monoclinic In6P2As2BiSb in C2
functional: PBEsol
mean separation ⟨d⟩ between antimony and its 4 closest neighbors: 2.785 Å
mean separation ⟨d⟩ between bismuth and its 4 closest neighbors: 2.835 Å

Ga5AlSbP5 in Cm
functional: PBE
mean separation ⟨d⟩ between antimony and its 4 closest neighbors: 2.578 Å
mean separation ⟨d⟩ between phosphorus and its 4 closest neighbors: 2.409 Å